Nb₄CAs₃ (P6₃/mmc), (202̄1) surface plane by r²SCAN -> surface formation energy 2.14 J m⁻²
intermetallic CoNi₈ (I4/mmm) by r²SCAN -> magnetic moment per atom 0.87 μ_B/atom
Ca3Ti4N7 (C2/m) by r²SCAN -> bulk modulus K 140 GPa
Al₄Ca₆Sb₇As (Pm), (010) surface plane by r²SCAN -> surface formation energy 0.79 J m⁻²